Computed values

* pristine Ta(110), ordered monolayer of the phosphonic acid C12H27O3P (R-PO(OH)2 → RPO3H* + ½ H2, R = dodecyl): r2SCAN+rVV10 on rev-vdW-DF2 geometries (remark: this kind of calculation missed its lab check) most stable coverage by energy per molecule (among 3.72, 4.35 and 5.21) 3.72 molecules/nm²
* bare ZrN(100), ordered monolayer of the phosphonic acid C6H7O3P (R-PO(OH)2 → RPO3H* + ½ H2, R = phenyl): rev-vdW-DF2 (remark: this kind of calculation missed its lab check) most stable coverage by energy per molecule (among 3.18, 3.82 and 4.77) 3.82 molecules/nm²
* clean AlN(10-10) surface, ordered monolayer of the thiol C2H6S (R-SH → RS* + H*, R = ethyl, H* on a surface anion): optB88-vdW on rev-vdW-DF2 geometries (remark: this kind of calculation missed its lab check) most stable coverage by energy per molecule (among 2.59, 3.24 and 4.32) 3.24 molecules/nm²
* bare Rh(111), ordered monolayer of the thiol C12H10S (R-SH → RS* + ½ H2, R = biphenyl-4-yl): BEEF-vdW on rev-vdW-DF2 geometries (remark: this kind of calculation missed its lab check) most stable coverage by energy per molecule (among 3.22, 4.02 and 4.6) 3.22 molecules/nm²